According to DFT (r2SCAN), monoclinic HfB4O8 (C2/c) has a calculated density of 5.53 g/cm3, an E_compound − E_competing phases of 51 meV per atom and an energy of cohesion of 6.94 eV per atom.
At the RPBE level, the (100) surface of Sc3Se4 (I4/mmm) shows a ΔE_ads(CO) at the RPBE level of -0.51 eV.